First-principles data

MACE-MPA-0 (machine-learned potential) gives Pb4CdS5 (I4/mmm, no. 139) a volume of 26.3 Å³/atom.